Calculations on an O atom (bonded to 1 In and 2 Ga; 2.81 Å from the defect) at an O vacancy holding one H (charge +1; as H on metal; the missing O was bonded to 1 In, 1 Ga and 1 Zn; nearest metals Ga at 1.7 Å, Zn at 2.0 Å, In at 2.3 Å, Ga at 2.8 Å and Ga at 3.3 Å) in a-InGaZnO4 at a low density of 5.53 g/cm³ with HSE06 on r²SCAN geometries (remark: such values missed their lab check; a learned potential made the glass; includes a lasting rearrangement of the glass) yield a ¹⁷O quadrupole coupling C_Q (eQV_zz/h) of 6.50 MHz.